Calculated properties

Within HSE06, orthorhombic LaGe5 [Immm, orthorhombic] is found to have an electronic DOS in a window of about ±0.2 eV centered on the Fermi energy of 0.352 states/eV per atom. hexagonal LaPdSi [P-6m2, hexagonal] (+2.4% uniaxial strain parallel to [1-100]) was studied in HSE06 (remark: without LO-TO splitting), where its highest phonon wavenumber at q = 0 (without LO–TO splitting) equals 293 cm-1.